Computed values

Formula	Space group	Case	Method	Magnetic moment per atom [μB per atom]
D019 WCo3	P63/mmc	+2.4% biaxial strain in the (0001) plane	r2SCAN meta-GGA	0.4